DFT results

We ran MS2 on B2 AlRu and found that its mean density of states in a window of roughly ±0.2 eV centred on E_F is 0.784 states/eV per atom and its average Fermi velocity is 5.567 10⁵ m/s.